Simulation summary

Compound; Symmetry; System; Theory; Remark; Result
clean (0001) face of Al₂O₃ in the alpha phase; -; "O atom (in C4H10AlO; bonded to C and Al, and to Al of the surface) of reacted AlMe2(OiPr) (split into C4H10AlO (on Al and O) and CH3 (on Al)), adsorbed at a surface density of 0.73 × 10¹⁴ per cm²"; r²SCAN on r²SCAN+rVV10 geometries; other products may be lower; "ground-state Bader charge of O -1.43 e; Bader charge on O in the core-hole state, including the charge of the hole -0.82 e; number of electrons gained by the adsorbate on core-hole formation from Bader analysis, which overestimates the charge transfer 0.15"
β-gallia; -; interstitial nitrogen atom, in the q = +3 charge state; DFT (r2SCAN); metastable, as the same atoms form a lower defect; "average net Bader charge of 3 oxygen atoms at a distance of 1.4 Å from the defect centre -0.83 e; average net Bader charge of 2 gallium atoms at a distance of 2.3 Å from the defect centre 1.93 e; net atomic charge from Bader analysis for one O atom 2.6 Å from the center of the defect -1.27 e; net atomic charge from Bader analysis for one Ga atom 2.7 Å from the center of the defect 1.99 e; average net Bader charge of 2 oxygen atoms at a distance of 2.7 Å from the defect centre -1.29 e; net atomic charge from Bader analysis for one Ga atom 2.8 Å from the center of the defect 1.91 e"
α-cristobalite SiO2(101) with 4.9 single silanols per nm²; -; "O atom (in Cl3H2HfO3Si; bonded to H and Si; accepting an H bond from O, donating an H bond to O; one of 2 alike) of the adsorbed product of the step Si-O-H* + HfCl4 → Si-O-HfCl3* + HCl (earlier: SiCl4 binds at O-H and loses Cl as HCl, then H2O replaces the grafted group's Cl with OH, releasing HCl (three times)), coverage 0.61 per nm²"; r²SCAN on r²SCAN+rVV10 geometries; the product may have lower forms; "ground-state Bader charge of O -1.51 e; Bader charge on O in the core-hole state, including the charge of the hole -0.87 e; number of electrons gained by the adsorbate on core-hole formation from Bader analysis, which overestimates the charge transfer 0.13; range of initial-state O 1s core-level shifts among like atoms (max − min) 0.11 eV"
clean monoclinic ZrO₂(1̄11) slab; -; "O atom (in HO2; bonded to O, and to 2 Zr of the surface) of reacted H2O2 (split into HO2 (on Zr) and H (on O)), adsorbed at a surface density of 0.75 × 10¹⁴ per cm²"; r²SCAN on r²SCAN+rVV10 geometries; other products may be lower; ground-state Bader charge of O -0.65 e
amorphous HfO₂ with a surface OH density of 6.7 nm⁻²; -; O atom (bonded to C, and to 2 Hf of the surface) of intact adsorbed acetone, adsorbed at a surface density of 0.84 × 10¹⁴ per cm²; r²SCAN on r²SCAN+rVV10 geometries; "one small patch, and a learned potential made the glass; a bond of the surface opens"; "ground-state Bader charge of O -1.26 e; Bader charge on O in the core-hole state, including the charge of the hole -0.74 e; number of electrons gained by the adsorbate on core-hole formation from Bader analysis, which overestimates the charge transfer 0.32"
HfZrO4; Pc; W on Hf's site next to interstitial O, polar orthorhombic phase, Hf and Zr in alternate (001) planes, charge 0, on the O site with 2 Hf at 2.04 to 2.13 Å and 1 Zr at 2.17 Å, atom: O with 1 W at 1.84 Å, 1 O at 2.29 Å and 2 Zr at 2.39 to 2.40 Å, part of the defect; DFT (r2SCAN); -; ground-state Bader charge of O -1.11 e
bare amorphous InGaZnO4; -; "O atom (bonded to H and O, and to Zn of the surface; donating an H bond to O) of intact adsorbed H2O2, coverage 0.86 per nm²"; r²SCAN on r²SCAN+rVV10 geometries; "one small patch, and a learned potential made the glass; at best metastable, as a reacted form is lower; less sure, as electrons probably drifted into a level that the hole pulls down"; "Bader charge on O in the core-hole state, including the charge of the hole -0.45 e; number of electrons gained by the adsorbate on core-hole formation from Bader analysis, which overestimates the charge transfer 0.30"
a-Si₃N₄ with 4.3 NH₂/nm² and 4.3 NH/nm²; -; "O atom (in a molecule with no bond to the surface; bonded to C; accepting an H bond from N) of intact adsorbed HCOOH, adsorbed at a surface density of 0.86 × 10¹⁴ per cm²"; r²SCAN on r²SCAN+rVV10 geometries; "one small patch, and a learned potential made the glass; the surface is metastable, as it has a lower form; less sure, as electrons probably drifted into a level that the hole pulls down"; "Bader charge on O in the core-hole state, including the charge of the hole -0.68 e; number of electrons gained by the adsorbate on core-hole formation from Bader analysis, which overestimates the charge transfer 0.18"